MgCd2Se3 [Imm2] / r²SCAN, of the electrons alone, at long wavelengths / birefringence magnitude: 0.014 / refractive index n: 2.355
Y3CoO6 [Cmc21] / HSE06, on the structure from r²SCAN, of the electrons alone, at long wavelengths / birefringence magnitude: 0.116 / refractive index n: 2.021